Simulation summary

LDA run on Fe4SiGeO8 in F-43m finished: formation energy per atom = -1.7 eV per atom
PBEsol run on InGa2P3 in Imm2 finished: formation energy per atom = -0.3 eV per atom
PBE run on Ti3Co2PdGe3 in Amm2 (remark: doubtful: it includes the strain energy of another functional's geometry) finished: formation energy per atom = -0.6 eV per atom
r2SCAN run on M'-type lutetium tantalate finished: formation energy per atom = -3.5 eV per atom
PBEsol run on Ag2In3 in P-3m1 finished: formation energy per atom = 0.0 eV per atom
PBEsol run on Sr2GaTaO6 (strontium gallium tantalate) in P4/mcc finished: formation energy per atom = -2.9 eV per atom
PBEsol run on NiSi2 in P-3m1 finished: formation energy per atom = -0.2 eV per atom; vs experiment: NiSi2 (CaF2 type, Fm-3m): formation enthalpy -20.7 kcal/mol
PBEsol run on PdS2 (palladium disulfide) in Pbca finished: formation energy per atom = -0.3 eV per atom; vs experiment: formation enthalpy -81.2 kJ/mol (298 K)
PBEsol run on PdSb2 in Pa-3 (remark: doubtful: it includes the strain energy of another functional's geometry) finished: formation energy per atom = -0.3 eV per atom
PBEsol run on In4ScAlN6 in P3m1 (remark: doubtful) finished: formation energy per atom = -0.5 eV per atom
PET-OMAD-S (machine-learned potential) run on HfZr2Ti3N6 in C2/m finished: formation energy per atom = -1.9 eV per atom
LDA run on In2TeSe in P3m1 (remark: doubtful: it includes the strain energy of another functional's geometry) finished: formation energy per atom = -0.4 eV per atom